First-principles data

Compound, Case, Theory, Remark, Nearest-neighbour distance of Cl [angstrom], Number of nearest neighbors of Cl
an extra Cl atom in amorphous Ir45Ta55, "mean over cells, at the highest saddle of the easiest endless path", r²SCAN, a learned potential made the glass, 2.32, 5.7